Calculations on LiScSn2O6 (R3, No. 146) (+1.2% [0001] uniaxial strain) with PBEsol (remark: without LO-TO splitting) yield an ω_max(Γ) of 666 cm^-1.
With PBEsol, we obtain for CaPtAl2 (R3m, No. 160) (remark: without LO-TO splitting) an ω_max(Γ) of 356 cm^-1.